At the PBE+D3(BJ) level, MoAs2 (I4/mmm) (remark: doubtful) shows a mean Fermi velocity of 5.558 10⁵ m/s. According to WC, tetragonal TaVN2 (P4/mmm, tetragonal) (on the lattice of TaNbN2) has a mean Fermi velocity of 4.578 10⁵ m/s. At the LDA level, B2 TiRh (Pm-3m, cubic) (remark: doubtful) shows a mean Fermi velocity of 3.130 10⁵ m/s. According to PBEsol, rhombohedral HfVCSi (R3m, rhombohedral) has a mean Fermi velocity of 2.870 10⁵ m/s, a spin polarisation near the Fermi level of 0.09 % and a largest spin moment on one atom of 0.333 μB. At the PBE level, MgGePBi (R3m) (-0.8% uniaxial strain along [1-100]) shows a mean Fermi velocity of 7.650 10⁵ m/s and an energy relative to the unstrained cell of 0.549 meV/atom. At the PBE+SOC level, hexagonal AuAg (P-6m2, hexagonal) shows a mean Fermi velocity of 11.97 10⁵ m/s. According to r2SCAN, Sb (Pm-3m) has a mean Fermi velocity of 16.14 10⁵ m/s. At the revTPSS level, rhombohedral Fe2PBr (R-3m, rhombohedral) (at 6 GPa) shows a mean Fermi velocity of 1.967 10⁵ m/s and a largest spin moment on one atom of 0.990 μB. According to PBE, hexagonal PdFe2Co (P-6m2, hexagonal) (on the lattice of MnFe2Co) has a mean Fermi velocity of 2.168 10⁵ m/s, a largest spin moment on one atom of 2.034 μB, a Drude plasma energy (mean over directions) of 5.333 eV, a Drude plasma energy (in the basal plane) of 5.805 eV, a Drude plasma energy (along c) of 4.232 eV and a resistivity times mean free path, ρλ (mean over directions) of 5.535 10⁻¹⁶ Ω m². According to LDA, tetragonal CuSnO2 (P4mm, tetragonal) (-1.2% biaxial strain in the (001) plane) has a mean Fermi velocity of 3.786 10⁵ m/s. According to PBEsol, rhombohedral MgAg (R-3m, rhombohedral) (remark: doubtful) has a mean Fermi velocity of 10.76 10⁵ m/s. At the PBE level, cubic MnCoAlSi (F-43m, cubic) (+1.5% uniaxial strain along [111]) shows a mean Fermi velocity of 3.054 10⁵ m/s, an energy relative to the unstrained cell of 2.184 meV/atom and a uniaxial stress, positive in tension of 4.077 GPa. According to PBEsol, tetragonal YAlAs2 (P4/mmm, tetragonal) (on the lattice of ScAlAs2) has a mean Fermi velocity of 6.688 10⁵ m/s, a shear modulus (Hill average) of 47.28 GPa, a Young's modulus (Hill average) of 125.7 GPa, an elastic constant C11 of 213.8 GPa, an elastic constant C12 of 124.7 GPa and an elastic constant C13 of 42.79 GPa. At the PBEsol level, B2 CuZr (+2% biaxial strain in the (111) plane, other dimensions held) shows a mean Fermi velocity of 2.825 10⁵ m/s, an energy relative to the unstrained cell of 10.97 meV/atom and a mean in-plane stress, positive in tension of 5.342 GPa. At the optB88-vdW level, orthorhombic ZrRuPBr (Pmm2, orthorhombic) shows a mean Fermi velocity of 5.013 10⁵ m/s. At the PBE level, HfMoN2 (P-3m1) (-3% biaxial strain in the (10-10) plane, other dimensions held) (remark: doubtful) shows a mean Fermi velocity of 3.454 10⁵ m/s.